- Ti4AuC2 (space group Cmcm): r²SCAN mean interband ε2 from 800 to 2500 nm 35
- Pt5Cu3 (space group P1, triclinic): r²SCAN plasma frequency 3.49 eV, rms Fermi velocity 2.75 ×10⁵ m/s, resistivity times mean free path 12.8 ×10⁻¹⁶ Ω m², lowest plasma frequency 2.96 eV, highest plasma frequency 3.80 eV, resistivity times mean free path along best axis 11.3 ×10⁻¹⁶ Ω m²